Computed values

At the PBE+D3(BJ) level, AsBiSb6Se12 (space group No. 6) shows a mixing energy relative to BiSb3Se6 and AsSb3Se6 in the R3m structure of -0.044 meV per atom.